Computed values

B1 magnesium oxide, Nb_Mg, charge +1, spin 1, about D4h symmetry, nucleus: Nb with 6 O at 2.11 to 2.18 Å, part of the defect and with the most spin; HSE06 (remark: transition-metal guests' couplings missed their lab check; much of the isotropic part may be the PAW potential's error; the PAW potential put a test molecule's isotropic part far off; the orbital term is left out, and may be large); ⁹³Nb Fermi contact hyperfine coupling a_iso -251 MHz